## AcGaSi(100) in P213
r²SCAN results
surface energy: 0.91 J/m²

## B2 OsAl(100)
PBE results
surface energy: 2.68 J/m²

## V8Al4C3N(10-10) in P-3m1
r²SCAN results
surface energy: 2.63 J/m²

## CaMgSi in I4/mmm, (110) surface
r²SCAN results
surface energy: 0.74 J/m²

## CsThAu4(0001) in P6/mmm
r2SCAN+rVV10 results
surface energy: 0.45 J/m²

## CrSi2 in I4/mmm, (001) surface, no spin
PBE results
surface energy: 2.43 J/m²

## YAuPb in F-43m, (100) surface
r²SCAN results
surface energy: 1.08 J/m²

## B2 YAu(211) in Pm-3m
PBE results
surface energy: 1.01 J/m²

## CaAuSi(010) in Imm2
r²SCAN results
surface energy: 1.01 J/m²

## BaNiSn3(001) in I4mm, spin polarization neglected
r²SCAN results
surface energy: 0.75 J/m²

## LaRhGe2(001) in Cmcm
r²SCAN results
surface energy: 1.12 J/m²

## InTeI(101) in P21/c
r2SCAN+rVV10 results
surface energy: 0.22 J/m²

## CuPN2(101) in I-42d
r²SCAN results
remark: may be polar
surface energy: 1.77 J/m²

## LaRe3B2(11-20) in P6/mmm
PBE results
surface energy: 1.98 J/m²

## HfZr2 in C2/m, (110) surface
r²SCAN results
surface energy: 2.00 J/m²

## PbTi2SnO6(0001) in R-3
r2SCAN+rVV10 results
surface energy: 0.13 J/m²

## ThN2H2(10-1) in P21/m
r2SCAN+rVV10 results
surface energy: 0.36 J/m²

## double perovskite Ba2ScSbO6(210)
r²SCAN results
surface energy: 1.40 J/m²

## Ba2PtAg(100) in P21/m
r²SCAN results
surface energy: 0.59 J/m²

## AgCuO2(100) in C2/m
r2SCAN+rVV10 results
surface energy: 0.52 J/m²

## B4AsP3 in P3m1, (11-21) surface
r²SCAN results
surface energy: 1.92 J/m²

## Ag11Sb(10-10) in P-3m1
r²SCAN results
surface energy: 0.85 J/m²

## SrIrBe2(0001) in R-3m
r²SCAN results
surface energy: 0.90 J/m²

## BaThAu4(0001) in P6/mmm, alternative termination
r2SCAN+rVV10 results
surface energy: 0.95 J/m²